Calculated properties

Q: What does RPBE//rev-vdW-DF2 give for the reaction RuF5* + AlH3* → AlH3F* + RuF4* on Ru(0001)?
A: The activation energy relative to the separately adsorbed reactants is 0.32 eV.